Calculated properties

compound & space group & case & functional & remark & surface formation energy [J m-2] \\
\hline
Co4 Fe1 (100) surface & I4/m & 9.4 Å thick film & HSE06 & doubtful: it includes the strain energy of another functional's geometry & 2.4 \\